DFT results

| compound | system | functional | remark | imag. freq. along the path (fixed sheet) [cm⁻¹] |
|---|---|---|---|---|
| one Ar atom on free-standing graphene with a divacancy whose 4 rim atoms each carry one H | at the transition state for passing through | r2SCAN+rVV10 | within the noise | 77 |